DFT results

| Crystal | System | Theory | Result |
|---|---|---|---|
| zinc blende SiGe | - | GGA-PBEsol | calculated smallest valence-to-conduction band gap at the same k-point 1.642 eV |
| moissanite-6H (SiC) | +0.8% biaxial strain in the (0001) plane | Vashishta (force field) | strain energy per atom 1.704 meV atom⁻¹; mean in-plane stress (negative in compression) 3.380 GPa |